First-principles data

CdGeI₆ in P312, 2D sheet, 3 layers thick / PBE+D3(BJ) / ionization potential 5.97 eV